Computed values

Ge4Sb2Te7 (GST-427) (R-3m), neutral Te_{Sb} defect, 52-atom simulation cell
functional: rVV10
calculated electronic gap between occupied and empty levels: 0.000 eV

K2PdF4 (potassium tetrafluoropalladate(II)) (P4/mmm), neutral V_{F} defect, 28-atom simulation cell
functional: HSE
calculated electronic gap between occupied and empty levels: 2.863 eV
net μ_spin per cell: 1 Bohr magnetons
largest local spin magnetic moment μ_spin: 0.638 Bohr magnetons

Ra2AuO3 (Immm), (0 1 0) surface plane, film 8.9 angstroms in thickness
functional: HSE
ionization energy: 3.90 eV

MgAg5 (Amm2)
functional: GGA-PBEsol
DOS within ~0.4 eV of E_F: 0.272 states/eV per atom

ordered Rb0.8K0.2F (I4/mmm), (1 0 0) surface plane, film 7.9 angstroms in thickness
functional: GAM
ionization energy: 5.33 eV

VIrAl2 (Fm-3m), (1 1 0) surface plane, film 8.5 angstroms in thickness
functional: GGA-PBEsol
DOS within ~0.2 eV of E_F: 0.718 states/eV per atom
near-E_F spin polarization: 58.97 %
largest local spin magnetic moment μ_spin: 2.144 Bohr magnetons
MCA energy (positive for easy-axis anisotropy): -0.325 meV per atom
magnetocrystalline anisotropy energy per unit film area (positive for an easy axis): -3.229 mJ/m²
orbital moment of the most magnetic element: 0.032 Bohr magnetons

Ca6YSe8 (Fm-3m), neutral V_{Se} defect (5-fold site), 30-atom supercell, referenced to the pure elements
functional: PET-MAD-S 1.6 (machine-learned potential)
formation energy: 1.53 eV

NbSn3S8 (C2/m), 2D sheet, 2 layers thick
functional: HSE06+D3(BJ)
remark: doubtful: the cells may differ in a second way, such as a distortion that only some of them made, so their differences needn't come from the stated change
DOS within ~0.2 eV of E_F: 0.133 states/eV per atom

Sc2CrSbO8 (Cmmm), Ca_{Sc} defect, 1 out of 8
functional: N12
remark: doubtful: the moment doesn't fit the electron count, so bands are partly filled on this k-mesh
net μ_spin per cell: 3.962 Bohr magnetons
largest local spin magnetic moment μ_spin: 1.070 Bohr magnetons

cubic cesium cadmium chloride (Pm-3m), neutral V_{Cs} defect, 35-atom simulation cell
functional: r²SCAN
remark: doubtful
net μ_spin per cell: 0.352 Bohr magnetons
largest local spin magnetic moment μ_spin: 0.016 Bohr magnetons

ordered HfTa0.5Nb0.5C2 (R-3m), neutral V_{Ta} defect, 32-atom simulation cell
functional: GGA-PBEsol
remark: doubtful: the average over energy may be far from the value at the Fermi level itself, and can even change the other way
DOS within ~0.4 eV of E_F: 0.304 states/eV per atom

LaAuIn (Pnma)
functional: GGA-PBEsol
minimum optical phonon frequency ω_min at the Γ point (imaginary modes negative): 44.77 cm⁻¹

Ba4PdSeI2 (P2/m), neutral Se_{Pd} defect, 32-atom simulation cell
functional: r²SCAN
DOS within ~0.4 eV of E_F: 0.655 states/eV per atom

Sc2CF2, 2D sheet
functional: HSE
CBM depth below vacuum: 3.38 eV

BaCa2Sn (Cmcm), (0 0 1) surface plane, film 9.0 angstroms in thickness
functional: r²SCAN
surface energy γ: 0.62 J m-2

TaMoO4 (Cmmm)
functional: GGA-PBEsol
minimum optical phonon frequency ω_min at the Γ point (imaginary modes negative): 126.8 cm⁻¹